First-principles data

According to PET-OMat-S+D3(BJ) (machine-learned potential), GaIn2AlTe2SeS (Cm) has a B_0 of 25 GPa.